When the gas-phase dissociative ionization e⁻ + YCl3(PMe3) → YCl3 + PMe3⁺ + 2 e⁻ is calculated with PBE0-D3(BJ)//ωB97X-D3(BJ) (remark: not checked against measurements), the thermochemical threshold Eth(0 K) is 9.13 eV.